When Mg₃Au in P3̄c1, no. 165 is calculated with r2SCAN meta-GGA, the gold electric field gradient (Vzz) is -6.90 ×10²¹ V/m², the electric field gradient asymmetry η at the gold nucleus is 0.50, the magnitude of the Au quadrupole coupling constant is 91.3 MHz and the highest Au NQR frequency is 47.5 MHz.
When Zr₂Fe₃Ge in P6₃/mmc, no. 194 is calculated with r2SCAN + spin-orbit coupling, the magnetic anisotropy constant K is -0.32 MJ/m³ and the magnetic anisotropy ΔE is -0.061 meV per magnetic atom.
We ran r2SCAN+U+rVV10 on CsCoPuCl₆ in P2₁, no. 4 and found that its minimum Co–Cl interatomic distance is 2.43 Å, its minimum Pu–Cl interatomic distance is 2.72 Å and its minimum Cs–Cl interatomic distance is 3.40 Å.
We ran HSE06 + spin-orbit coupling on BiInO₄ in P2/c, no. 13 and found that its S (undoped, highest-σ direction, 900 K) is -570 μV K⁻¹, its thermopower S at 900 K (undoped, direction of second-highest electrical conductivity) is -542 μV K⁻¹ and its intrinsic thermopower along the third most conductive direction at 900 K is -528 μV K⁻¹.
When Ba on Sn's site in cubic BaSnO3 in Pm-3m (in the growth that favours it most) is calculated with r2SCAN with HSE06 band edges, the formation energy at the VBM for charge state -2 is 8.15 eV.
When p-type transport in CaZnGe in P6̄m2, no. 187 is calculated with HSE06 + spin-orbit coupling, the maximum PF/τ at 900 K is 7.8 ×10¹⁰ W/(m K² s).
When Cu on Ga's site in amorphous Ga2O3 (mean over sites) is calculated with r2SCAN meta-GGA (remark: the same calculation in HSE06 failed its lab check; a learned potential made the glass), the E(1-/0) - E_VBM is 1.19 eV and the E(2-/1-) - E_VBM is 3.07 eV.
When Mg on Sc's site in KScO2 in R-3m (in the growth that favours it most) is calculated with r2SCAN with HSE06 band edges (remark: further charges may be stable), the formation energy with the Fermi level at midgap is -0.39 eV.
When a neutral Pt vacancy in Ni3PtSi4 in P21/m (Pt-rich) is calculated with r2SCAN meta-GGA (remark: ends as Ni on Pt's site, 4.4 Å from a vacancy of Ni), the defect formation energy is 2.17 eV.
We ran r2SCAN meta-GGA on the 197Au nuclear gamma resonance (NGR) spectrum of Rh₈AuB₅ in C2/m, no. 12 and found that its Mössbauer quadrupole splitting of gold is -0.39 mm/s, its gold electric field gradient (Vzz) is -3.62 ×10²¹ V/m² and its electric field gradient asymmetry η at the gold nucleus is 0.19.
When Nb₂CoPt₉ in P4/mmm, no. 123 is calculated with r2SCAN meta-GGA, the niobium electric field gradient (Vzz) is -0.54 ×10²¹ V/m², the electric field gradient asymmetry η at the niobium nucleus is 0.26, the magnitude of the Nb quadrupole coupling constant is 4.16 MHz, the highest Nb NQR frequency is 0.690 MHz, the cobalt electric field gradient (Vzz) is 4.56 ×10²¹ V/m² and the electric field gradient asymmetry η at the cobalt nucleus is 0.10.
When Hf₂RhIrGe₂ in Pmc2₁, no. 26 is calculated with r2SCAN meta-GGA, the iridium electric field gradient (Vzz) is -8.74 ×10²¹ V/m², the electric field gradient asymmetry η at the iridium nucleus is 0.83, the magnitude of the Ir quadrupole coupling constant is 172 MHz and the highest Ir NQR frequency is 95.5 MHz.
We ran r2SCAN meta-GGA on Ti₂Mn₃Co in R3̄m, no. 166 and found that its energy above the hull (EAH) is 34 meV atom⁻¹.
We ran r2SCAN + spin-orbit coupling on Ba₈Bi₄H₂O in I4/mmm, no. 139 (remark: The undoped crystal's own electrons and holes change the coefficient by 10 μV/K or more up to 10¹⁸ per cm³ at 600 K and up to 10¹⁹ at 900 K, and the second set's often at heavier doping and lower temperature too. Those values hang on the gap, and on giving electrons and holes the same relaxation time. r2SCAN usually makes a gap too narrow) and found that its intrinsic Seebeck coefficient at 300 K with DOS scattering is -68 μV K⁻¹.
When BaSr3Zn2 in P4mm is calculated with r2SCAN meta-GGA, the ωp is 2.93 eV, the rms band velocity at the Fermi level is 4.82 ×10⁵ m/s, the ρ0λ product is 29.2 ×10⁻¹⁶ Ω m², the plasma frequency along the direction where it is lowest is 1.93 eV, the maximum plasma frequency is 3.32 eV and the ρ × λ (best axis) is 22.9 ×10⁻¹⁶ Ω m².
When Ca₅Si₂P in I4/mcm, no. 140 is calculated with r2SCAN meta-GGA, the atomic volume is 25.7 Å³ per atom.